First-principles data

Task: estimate the DD-PBE0 on HSE06 geometries result for a substitutional Ta impurity (TaSi) in diamond cubic Si (charge state -1, S = 1, approximately Td symmetry).
Answer: sum of Si atomic spin populations 0.91 electrons and sum of Ta atomic spin populations 1.09 electrons

Q: What does harmonic transition-state theory on r2SCAN+rVV10//rev-vdW-DF2 give for the surface reaction Al(CH₃)F_ads → Al(CH₃)_ads + F_ads on NiAl(110), Al/Ni termination (remark: the same calculation in rev-vdW-DF2 missed its lab check on barriers)?
A: The log₁₀ of the forward rate constant kf (s⁻¹) at 200 °C is 4.4, the log₁₀ of the forward rate constant kf (s⁻¹) at 300 °C is 6.0, the log₁₀ of the forward rate constant kf (s⁻¹) at 400 °C is 7.0 and the lg(k_rev/s⁻¹) at 300 °C, site-normalised, unit coverages is 12.7.

Task: estimate the B2GP-PLYP-D3(BJ)//ωB97X-D3(BJ) result for H atom loss from gaseous PHF₂ to form PF₂ (remark: not checked against measurements).
Answer: bond dissociation energy D_0 3.05 eV

Q: What does ωB97M-V/SMD//B3LYP-D4 give for the first transition state in the aqueous cleavage of the Si-O bond of Si(OH)2-O in the ring Si(OH)2O(Si(OH)2O)3 (a cluster model of SiO2) by HF with H3O⁺ (3 further explicit waters, etchant at 1 mol/L, its parts already together, associative path; at this point: Si-F forms and H transfer)?
A: The Wiberg bond order between the central Si and the leaving O is 0.69, the q_IAO(central Si) is 1.93 e, the IAO charge on the leaving O is -1.01 e and the Wiberg bond index of the forming Si–F bond is 0.23.

Task: estimate the DD-PBE0 + transition-state theory with r2SCAN prefactors result for H interstitial in 10:1:1 (In:Ga:Zn) amorphous In-Ga-Zn oxide (177-atom supercell, sample 1) (remark: a learned potential made the glass; the activation energy is too high, to judge by measurements; the highest saddle's energy is only estimated).
Answer: log10(D [cm²/s]) (q = +1, T = 100 °C) -23.6, log10(D [cm²/s]) (q = +1, T = 200 °C) -18.8, log10(D [cm²/s]) (q = +1, T = 300 °C) -15.6 and log10(D [cm²/s]) (q = +1, T = 400 °C) -13.3

Q: What does r²SCAN give for an O atom (bonded to 2 In, 1 Ga and 1 Zn; 2.78 Å from the defect) at interstitial H (charge -1; as a hydroxyl; nearest metals In at 2.3 Å, Ga at 2.5 Å, In at 2.5 Å, Ga at 2.8 Å and Zn at 3.0 Å) in a-InGaZnO₄ (cooling rate 3 K/ps) (remark: such values missed their lab check; a learned potential made the glass; metals trap two of the electrons, and in HSE06 such forms are almost never as stable as charge +1)?
A: The C_Q(¹⁷O) is -1.67 MHz and the EFG asymmetry parameter η is 0.34.

Q: What does r2SCAN + a wind-force scattering model give for the hop of a single Sn impurity into an adjacent Ru vacancy in Ru in #194 (jump vector (0.33, 0.67, 0.5) in fractional coordinates, jump length 2.64 Å) (remark: this method missed its lab check; its sign is often wrong in transition metals)?
A: The electron-wind coefficient K = Z*_wind ρ for current along the jump (negative for a push along the electron flow) is 92 μΩ cm, the wind-force parameter K = Z*w ρ for c-axis current (negative when the electron wind pushes the atom along the electron flow) is 105 μΩ cm and the wind-force coefficient K, product of the wind effective valence and the resistivity, with current normal to the c axis (negative = pushed with the electron flow) is 66 μΩ cm.

Task: estimate the r²SCAN result for silver interstitial in amorphous SiO₂ (charge state 0, averaged over cells) (remark: a learned potential made the glass).
Answer: Bader charge of silver (Ag) at the saddle point of the diffusion hop 0.17 e, transition-state total magnetic moment for migration 1 μ_B, distance from Ag to its nearest atom at the transition state of migration 2.53 Å and glass strain energy at the top of the migration barrier 0.48 eV

Task: estimate the r²SCAN result for an H atom (neighbours Ga at 1.68 Å (which has 3 O), Zn at 1.92 Å (3 O), In at 2.22 Å (5 O); nearest O at 2.70 and 2.71 Å) at an O vacancy holding one H (charge +1; as H on metal; the missing O was bonded to 1 In, 1 Ga and 2 Zn; nearest metals Zn at 1.9 Å, Ga at 1.9 Å, In at 2.2 Å, Zn at 2.4 Å and In at 3.4 Å) in a-In–Ga–Zn–O with cation ratio In:Ga:Zn = 1:1:2 (remark: such values missed their lab check, which had only other elements; a learned potential made the glass).
Answer: ²H quadrupole coupling constant C_Q 0.050 MHz and EFG asymmetry parameter η 0.45

Task: estimate the rev-vdW-DF2 result for the band of the N-C stretch of CH3 bonded to N (mixed with the C-C stretch of CH3 bonded to C; the 2nd highest in wavenumber of 3 such; one mode per cell) at the reacting site after the step N-H* + Hf(NEtMe)4 → N-Hf(NEtMe)3* + HNEtMe on β-Si3N4(0001) with 6.0 NH2 and 6.0 NH per nm² (1.5 nm² cell) (remark: not checked against measurements; the product may have lower forms).
Answer: IR intensity per cell with the field normal to the surface 6.4 km/mol

Task: estimate the r2SCAN+rVV10 result for WF6 adsorbed on TiN(111) capped by 1 ML O in the next-layer N positions, with one in three O bearing H (0.93 nm² supercell) (remark: crowded by its periodic images; the adsorbed molecule is an ion).
Answer: change in surface dipole moment per simulation cell upon adsorption (positive when its positive end faces outward) -0.93 e Å, work function change ΔΦ on adsorption 1.82 eV, ZPE correction to E_ads -0.02 eV and molar entropy of adsorption (harmonic) at 250 °C and 1 bar -143 J/(mol K)

Q: What does r2SCAN+rVV10 give for a surface Si atom (bonded to H, Si and Ge, and to Cl of the adsorbate; level with the adsorbate-free surface's top heavy atom) beside reacted GeCl4 (split into Cl3Ge (on Ge) and Cl (on Si)) on Si0.5Ge0.5(100)-(2×1), with one H on each dimer atom (coverage 0.82 per nm²) (remark: one random arrangement of the alloy; other products may be lower)?
A: The bonded Si–H distance is 1.49 Å, the d_Si-Si is 2.34 Å, the bonded Si–Ge distance is 2.40 Å and the Si(surface)-Cl(adsorbate) bond distance is 2.07 Å.

Q: What does optB88-vdW//r2SCAN+rVV10 give for the reaction [S]* + Hf(OiPr)4 → OiPr* + [S]Hf(OiPr)3 (Hf(OiPr)4 = tetraisopropoxohafnium) at a full inhibitor layer of butanethiol (bound by BuSH → C4H9* + S* + ½ H2; 2.7 per nm²), less one molecule per cell, on W(110) (clean surface) (1.48 nm² supercell) (remark: not checked against measurements)?
A: The reaction energy including product desorption, relative to the separated reactants is 3.46 eV.

Task: estimate the r2SCAN+rVV10//rev-vdW-DF2 result for SiH adlayer on Si-terminated NbSi₂(101̄2) (surface cell area 1.53 nm²) (remark: not checked against measurements; the surface itself rearranges).
Answer: average formation energy per adsorbate at a coverage of 11.7 nm⁻², relative to gas-phase SiH₄ and H₂ -0.31 eV, average formation energy per adsorbate at a coverage of 13.7 nm⁻², relative to gas-phase SiH₄ and H₂ -0.19 eV and average formation energy per adsorbate at a coverage of 14.3 nm⁻², relative to gas-phase SiH₄ and H₂ -0.13 eV

Q: What does PBE0-D3(BJ)/SMD//B3LYP-D4 with no outer waters give for the aqueous conversion of [Mn(HO2)(OH)(H2O)4] (octahedral, sextet, ligand bound by 1 O, protonated at O) to [Mn(H2O2)(OH)2(H2O)3] (octahedral, sextet, ligand bound by 1 OH, protonated at O and coordinated O) (balanced by liquid water; ligand, in any protonation state: peroxide) (remark: not checked against measurements)?
A: The change in standard Gibbs free energy at 25 °C is -5.1 kJ/mol.

Q: What does r²SCAN give for oxygen-vacancy–nitrogen complex near the interface of an amorphous SiO₂ film on amorphous InGaZnO₄ (0.8 Å into the a-InGaZnO₄ from interface 1) (remark: one site in one model; the glass itself may hold the carrier; the same calculation in HSE06 missed its lab check)?
A: The defect level (0/-1) above EV of a-InGaZnO₄ is 1.38 eV.